First-principles data

Compound & Space group & Case & Method & Remark & Result & lab value \\
\hline
cubic CdSe & F$\bar{4}$3m & (110)-oriented surface, thickness t = 12.9 Å & DFT-PBE & doubtful: it includes the strain energy of another functional's geometry & surface energy 0.26 J/m2 & - \\
In2CS & R3m & neutral S-on-C antisite, 28-atom cell & DFT-PBEsol & - & mean outward shift of the defect site's first shell of neighbours 0.168 Å; largest shift of a host atom 0.261 Å & - \\
ordered K$_{0.5}$Rb$_{0.5}$Au & Fm$\bar{3}$m & (110)-oriented surface, thickness t = 14.5 Å & DFT-HSE06 & - & ionization energy 3.45 eV & - \\
HfSe$_{2}$ (hafnium selenide) & P2$_{1}$/c & (001)-oriented surface, thickness t = 12.9 Å & DFT-PBEsol & - & electron affinity 4.46 eV & - \\
InS (indium sulfide) & R3m & neutral vacant indium site (site 2 of 2), 28-atom host supercell, S-rich regime & PBE+D3(BJ) & - & formation energy 1.64 eV & - \\
Pt4Se3S5 & - & sheet & HSE06@PBE & doubtful & electron affinity 4.21 eV & - \\
ordered NbBr$_{1.5}$Cl$_{2.5}$ & P1 & - & vdW-DF-cx & doubtful & hole mass (harmonic mean over directions) 6.121 m_e & - \\
TiNbCN & R3m & - & DFT-r2SCAN & - & density of states within about 0.4 eV of the Fermi level 0.323 states/eV per atom & - \\
ZnSe & - & (110) film, about 8 Å thick, with O for the outermost Se & DFT-PBEsol & - & electron affinity 4.96 eV & - \\
InGaTe$_{5}$ (indium gallium telluride) & I$\bar{4}$ & - & DFT-PBEsol & - & density 6.159 g/cm³; mean distance to the nearest neighbour 2.737 Å; lattice constant a 7.924 Å; lattice constant c 7.063 Å; mean distance from Ga to its 4 nearest neighbours 2.666 Å; mean distance from In to its 4 nearest neighbours 2.814 Å & - \\
MgO & Fm-3m & (110) surface, 6.0 Å film & HSE06@PBE & - & ionization energy 6.05 eV & MgO (Fm-3m): ionisation energy = 6.7 eV (MIES) \\
B$_{4}$SbP$_{3}$ & P$\bar{4}$3m & neutral vacant phosphorus site, 32-atom supercell, referenced to the pure elements & DFT-PBE & - & formation energy 5.26 eV & - \\
BaRu$_{2}$P$_{2}$ (barium ruthenium phosphide) & I4/mmm & - & MACE-MPA-0 (machine-learned potential) & - & volume 20.3 Å³/atom & - \\
ordered Sc$_{0.6}$Al$_{0.2}$In$_{0.2}$N & Cm & - & SevenNet-0 (machine-learned potential) & - & highest zone-centre vibration of the computed cell 590.4 cm⁻¹; energy of mixing from Sc3In2N5 and Sc3Al2N5 in the C2/m structure 15.62 meV/atom & - \\
MnHgSe$_{2}$ (manganese mercury selenide) & Cm & chromium substituting for manganese, substitution level 1/8 & DFT-PBE & doubtful: the moment doesn't fit the electron count, so bands are partly filled on this k-mesh & net spin moment of the cell 1.111 μB; largest spin moment on one atom 4.101 μB & - \\
W$_{2}$MoN$_{3}$ (tungsten molybdenum nitride) & P$\bar{6}$m2 & neutral vacant tungsten site, (0001) biaxial strain ε = +2%, 24-atom cell, relative to the pure elements & DFT-PBEsol & - & formation energy -1.16 eV & - \\
ordered SnSTe$_{0.75}$Se$_{0.25}$ & P3m1 & freestanding sheet, 1-layer slab & PET-MAD-S 1.6+D3(BJ) (machine-learned potential) & - & cleavage energy 0.32 J/m2 & - \\
Ga$_{5}$AlP$_{6}$ (gallium aluminum phosphide) & C222 & silicon substituting for phosphorus (next to 4 Ga), substitution level 1/12 & WC & doubtful: it includes the strain energy of another functional's geometry & substitution energy 1.77 eV & - \\
CrMoN$_{2}$ (chromium molybdenum nitride) & P$\bar{3}$m1 & - & MACE-MPA-0 (machine-learned potential) & - & volume 9.3 Å³/atom & - \\
H$_{4}$NiPdS$_{2}$O$_{10}$ & P$\bar{1}$ & - & DFT-PBE & - & net magnetic moment 0.11 μB/atom & - \\
SnSiGe2 & P3m1 & - & HSE03 & - & computed gap between filled and empty levels 0.000 eV & - \\
Li5Al4 & P-3m1 & (11-20) surface, 8.9 Å film & SevenNet-0 (machine-learned potential) & - & surface energy 0.72 J/m2 & - \\
CdPd$_{11}$Au$_{6}$In$_{6}$Sn$_{6}$ & P31m & - & DFT-r2SCAN & - & lattice constant a 7.759 Å; lattice constant c 11.31 Å & - \\
Y2ScGaN4 & R3m & - & DFT-PBEsol & - & lattice constant a 3.288 Å; lattice constant c 31.43 Å & - \\
ScAgGe (scandium silver germanide) & - & film with its surfaces parallel to the (10$\bar{1}$0) planes, thickness ≈ 8 Å, indices referred to the ordered cell, Cd substituted for the outermost Ag & DFT (LDA) & - & work function 4.52 eV & - \\
LaIrGe$_{3}$ (lanthanum iridium germanide) & I4mm & (100)-oriented surface, thickness t = 11.2 Å & DFT-PBE & - & density of states within about 0.2 eV of the Fermi level 0.374 states/eV per atom & - \\
Sc2O3 & - & (0001) film, about 7 Å thick, with Se for the outermost O & DFT (LDA) & - & density of states within about 0.2 eV of the Fermi level 0.667 states/eV per atom & - \\
Fe-Co-Ni compound Fe$_{2}$CoNi & P4/mmm & - & DFT-PBE & - & density of states within about 0.4 eV of the Fermi level 1.059 states/eV per atom; spin polarisation near the Fermi level -69.05 %; largest spin moment on one atom 2.721 μB & - \\
AgAlTe2 & R3m & Sn substituting for Al, 1 in 7 & DFT-PBE & - & density of states within about 0.4 eV of the Fermi level 0.174 states/eV per atom & - \\
γ-GaSe & R3m & freestanding sheet, number of layers: 3 & HSE06@PBE & - & ionization energy 5.64 eV & GaSe (phase not stated): ionisation energy = 5.4 eV \\
CsCl-type RuSi & - & - & RPBE & - & density of states within about 0.2 eV of the Fermi level 0.116 states/eV per atom & - \\
Ti-Ta-Al compound TiTaAl$_{2}$ & Amm2 & neutral vacant tantalum site (site 3 of 3), 24-atom supercell, referenced to the pure elements & DFT-PBEsol & - & formation energy 1.80 eV & - \\